formula	space group	functional	result
ZnCd4SeTe4	Imm2	r²SCAN	lowest optical phonon at the zone centre (negative if imaginary) 29.53 cm⁻¹
TiMo2RuN4	P-3m1	r²SCAN	density of states within about 0.2 eV of the Fermi level 0.648 states/eV per atom